DFT results

[PBEsol] zinc-blende GaAs [F-43m], C on Ga's site, neutral, 1 unpaired electron (remark: from a small supercell, whose images affect the defect strongly): distance between C and its 3 nearest As neighbours = 2.12 Å, harmonic carbon–arsenic stretch constant for the 3 closest arsenic atoms = 3.3 eV/Å², interatomic distance r(C–As) to the 4th closest As atom = 2.14 Å, k_stretch(C–As) for the 4th nearest As = 3.8 eV/Å²